We ran GGA-PBEsol on the (110) surface of Ca5Au4Ge (P4/mmm) (5.0 Å film) and found that its electron work function is 2.63 eV.